RPBE//r²SCAN+rVV10 gives the etch step *RhBr + *Br → RhBr2(g) (the Rh is an adatom, and takes Br from the terrace) on Rh(111) with 4.0×10¹⁴ cm⁻² Br adsorbed on the terrace (surface unit cell of 0.99 nm²) (remark: not checked against measurements; another form of the site takes a further ligand with no barrier; its electronic state is in doubt; r2SCAN+rVV10's magnetism here may be an artefact) a reaction energy (to the adsorbed products, before desorption) of -0.35 eV and a reaction energy (to the adsorbed product in its lowest form found) of -0.51 eV.
ωB97M-V/SMD//B3LYP-D4 gives the first transition state in the aqueous cleavage of the Si-Si bond of Si(SiH3)F2-SiH3 (a cluster model of silicon) by HF2⁻ with NH4⁺ (3 further explicit waters, etchant at 1 mol/L, its parts already together, associative path; at this point: Si-F forms) a Si-Si Wiberg bond order (bond to the leaving group) of 0.94, an intrinsic atomic orbital charge on the central Si of 1.16 e, an intrinsic atomic orbital charge on the leaving Si of 0.36 e and a Si-F Wiberg bond order (forming bond) of 0.18.
LC-ωPBE-D3(BJ)/SMD//B3LYP-D4 predicts that Si–O bond cleavage in Si(OH)3-OSi(OH)F2 (a cluster model of SiO2) by HF in aqueous solution (3 added explicit waters, c(etchant) = 1 mol/L, along the associative path) (remark: this method missed its lab check) has a Gibbs energy barrier at 25 °C (largest rise from the reactants or any minimum reached first) of 39.7 kJ/mol and a log10 of the Eyring rate per bond in s⁻¹ (25 °C, 1 mol/L of etchant) of 5.8.
r²SCAN-D4//ωB97X-D3(BJ) predicts that the ionizing collision of an electron with a free CFClI molecule producing CFI + Cl⁺ + 2e (remark: not checked against measurements) has a thermochemical threshold energy at 0 K of 15.95 eV.
RPBE//rev-vdW-DF2 predicts that Hf(NH3)CpCl2 adsorbed on Hf/N-terminated HfN(100) (remark: the same calculation in rev-vdW-DF2 missed its lab check; the program warned about an electronic state; some starts fell apart, so it may be short-lived) has a formation energy (against Hf(s), CH4(g), HCl(g), NH3(g) and H2(g)) of 2.01 eV.
CCSD(T)//ωB97X-D3(BJ) gives the gas-phase dissociative electron attachment e⁻ + GeH2(iBu) → GeH2 + iBu⁻ (remark: not checked against measurements) a thermochemical threshold energy at 0 K of 1.98 eV.
r²SCAN predicts that the Σ13 (431)[-111] symmetric tilt grain boundary in rock-salt MgO (remark: not checked against measurements) has a grain boundary energy of 2.455 J/m² and an excess volume per area of 0.40 Å.
r²SCAN+rVV10//rev-vdW-DF2 gives Al(C2H5)3 adsorbed on Al/Rh-terminated RhAl(110) (remark: the same calculation in rev-vdW-DF2 missed its lab check) an adsorption energy (negative if bound) of -1.99 eV and a formation energy (against Al(s), CH4(g) and H2(g)) of 2.90 eV.
B2GP-PLYP-D3(BJ)//ωB97X-D3(BJ) predicts that the gas-phase dissociative electron attachment e⁻ + GaMe(NH2) → GaMe + NH2⁻ (remark: not checked against measurements) has a thermochemical threshold energy at 0 K of 1.49 eV.
CCSD(T)//ωB97X-D3(BJ) gives the gas-phase reaction SiCl(CH3)3 + SiH3OH → Si(CH3)3(OSiH3) + HCl (second reactant: a molecular model of a lone silanol, in its smallest model; surface modeled: silica) (remark: not checked against measurements) a reaction enthalpy at 298 K of -15.9 kJ/mol.
r²SCAN+rVV10 predicts that SiMe3(NMe2) adsorbed on Si(100)-(2×1), with one H on each dimer atom (non-dissociative adsorption, θ = 0.85 nm⁻²) (remark: not checked against measurements) has an adsorption energy (negative if bound) of -0.45 eV.
r²SCAN+rVV10 gives atomic Cl adsorbed on amorphous Si3N4 with 4.3 NH2 and 4.3 NH per nm² (surface coverage 0.86 /nm²) (remark: one small patch, and a learned potential made the glass; the surface is metastable, as it has a lower form; a bond of the surface opens) a deformation energy of the surface of 2.82 eV, an interaction energy of the deformed adsorbate and surface of -5.27 eV, a nonlocal dispersion term of the adsorption energy of -0.16 eV, a zero-point energy change on adsorption of 0.04 eV and a highest harmonic wavenumber of the adsorbate of 525 cm-1.
HSE06-D3//r²SCAN+rVV10 predicts that ZnEt2 adsorbed on fluorinated wurtzite ZnO(10-10), with 11.9 F per nm² (coverage 0.50 per nm², intact) (remark: not checked against measurements; the surface is metastable, as it has a lower form; a bond of the surface opens) has an adsorption energy (negative if bound) of -1.02 eV.
HSE06 on r²SCAN geometries gives an O atom (neighbours Ga at 1.83 Å (which has 4 O), Ga at 1.96 Å (4 O), Ga at 2.00 Å (5 O); 2.84 Å from the defect) at an O vacancy (charge +1; the missing O was bonded to 1 In and 2 Ga; nearest metals Ga at 1.9 Å, In at 2.6 Å, Ga at 2.8 Å, In at 3.2 Å and Ga at 3.5 Å) in a-In–Ga–Zn–O with cation ratio In:Ga:Zn = 2:3:1 (remark: not checked against measurements; a learned potential made the glass; it may ionize in a larger cell; this form is never the stable one in HSE06) an isotropic ¹⁷O hyperfine coupling of -87.0 MHz, a principal ¹⁷O hyperfine value (smallest in size) of -79.0 MHz, a principal ¹⁷O hyperfine value (middle in size) of -79.0 MHz and a principal ¹⁷O hyperfine value (largest in size) of -101 MHz.
PBE0-D3(BJ)//ωB97X-D3(BJ) gives the gas-phase dissociative ionization e⁻ + BH(NH2)2 → BH(NH2)⁺ + NH2 + 2 e⁻ (remark: not checked against measurements) a thermochemical threshold energy at 0 K of 12.43 eV.
DD-r²SCAN predicts that a vanadium atom occupying a lanthanum lattice site in hexagonal lanthanum oxide in P-3m1 (most stable configuration of each charge state) (remark: the supercell may bias an open shell's anisotropy; not checked against measurements) has a lowest principal value of the elastic dipole (positive if it expands the crystal) (charge +1, Fermi level at the valence band top) of -8.8 eV, a middle principal value of the elastic dipole (positive if it expands the crystal) (charge +1, Fermi level at the valence band top) of -7.9 eV and a highest principal value of the elastic dipole (positive if it expands the crystal) (charge +1, Fermi level at the valence band top) of 3.1 eV.